Computed values

4H-SiC (space group P63mc), vacancy of Si next to interstitial O, 4H polytype, charge -1, spin 1/2, on the hexagonal site of Si, about Cs symmetry, nucleus: C with 4 Si at 1.87 to 1.89 Å, 2.87 Å from the atom with the most spin, mean of 2 alike | DD-PBE0 on HSE06 geometries | ¹³C isotropic hyperfine parameter a_iso: 19.1 MHz | b(¹³C) (where A∥ = a + 2b): 3.31 MHz | atomic spin population (Voronoi partitioning): 0.033 electrons
CaCo2Si2 (space group I4/mmm), (001) top surface, current along [100], single crystal with fully diffuse surfaces | r2SCAN + a Boltzmann size-effect model (remark: not checked against measurements; its bulk resistivity comes from a calculation that missed its lab check) | resistivity of a 5 nm wide square wire at 295 K: 59.2 μΩ-cm | resistivity of a 10 nm wide square wire at 295 K: 36.2 μΩ-cm | resistivity of a 20 nm wide square wire at 295 K: 24.6 μΩ-cm